Task: estimate the BEEF-vdW result for ordered ZrTe$_{0.5}$Se$_{0.5}$ in Amm2.
Answer: average volume per atom 22 Å³ per atom

Q: What does HSEsol give for a (10$\bar{1}$0) slab of Zr$_{6}$CO$_{2}$ (about 15 Å thick (on the ordered crystal's own axes), with Se for the outermost O)?
A: The D(E) averaged from about 0.2 eV below to about 0.2 eV above E$_{F}$ is 0.598 states/eV per atom.

Task: estimate the SevenNet-l3i5 (machine-learned potential) result for Zr3Fe2Rh in P4/mmm.
Answer: formation energy -0.4 eV atom⁻¹

Task: estimate the r2SCAN result for a neutral vacant Ir site in MgTaIr$_{2}$ in P4/mmm (32-atom cell).
Answer: D(E) averaged from about 0.4 eV below to about 0.4 eV above E$_{F}$ 0.527 states/eV per atom